Simulation summary

| Formula | Symmetry | Case | Functional | Remark | Result |
|---|---|---|---|---|---|
| Pd5Al2 | C2/c | (001) surface, 10.7 Å film | BEEF-vdW | - | density of states within about 0.2 eV of the Fermi level 0.428 states/eV per atom |
| rhombohedral Ni$_{3}$Sn$_{2}$(10$\bar{1}$1) | R$\bar{3}$m, no. 166 | d$_{slab}$ = 13.2 Å | r²SCAN | - | surface energy 1.20 J/m2 |
| hexagonal CaHf$_{3}$N$_{4}$ | P6$_{3}$/mmc, no. 194 | Nb$_{Ca}$ center, 1-in-6 replacement | r²SCAN+SOC | - | density of states within about 0.4 eV of the Fermi level 0.240 states/eV per atom |
| monoclinic ZrTe$_{2}$S$_{6}$ | C2/m, no. 12 | Ga$_{Te}$ center, 1-in-6 replacement | r²SCAN+D3(BJ) | - | lattice constant a 12.00 Å; lattice constant b 3.690 Å; lattice constant c 10.52 Å; mean distance from the doped site to its 6 nearest neighbours 2.495 Å; change in volume per atom -2.857 % |
| tetragonal PtAl$_{5}$ | I4/mcm, no. 140 | Co$_{Pt}$ center, 1-in-4 replacement | SCAN | doubtful: it includes the strain energy of another functional's geometry | substitution energy 1.87 eV |
| cubic NiSb$_{2}$(001) | Pa$\bar{3}$, no. 205 | d$_{slab}$ = 12.4 Å | HSE12s | doubtful: it includes the strain energy of another functional's geometry | surface energy 0.60 J/m2 |
| In3GaP3Sb | Amm2 | - | r²SCAN | - | volume 26.5 Å³/atom |
| Ca2Ag4Sn3Ge | Amm2 | - | PET-OMat-S (machine-learned potential) | - | shear modulus (Hill average) 15.98 GPa; Young's modulus (Hill average) 43.47 GPa; highest zone-centre vibration of the computed cell 212.0 cm⁻¹; energy of mixing from CaAg2Ge2 and CaAg2Sn2 in the I4/mmm structure 6.414 meV/atom; Poisson's ratio (Hill average) 0.360; longitudinal speed of sound in a polycrystal 3.368 km/s |
| Sc4Ni2GaGe4 | C2/m | (110) surface, 11.4 Å film | HSE12s | doubtful: it includes the strain energy of another functional's geometry | surface energy 1.81 J/m2 |
| rhombohedral PdTe | R3m, no. 160 | neutral V$_{Te}$ center, 30-atom supercell, Te-rich conditions | PET-OMAD-S (machine-learned potential) | - | formation energy 1.92 eV |
| rhombohedral BiScTe$_{3}$ | R3m, no. 160 | 2D slab, 1-layer-thick film | evGW0@r²SCAN | - | calculated band gap 1.02 eV |
| monoclinic TaSiC$_{2}$ | Cm, no. 8 | - | r²SCAN | - | density of states within about 0.4 eV of the Fermi level 0.306 states/eV per atom |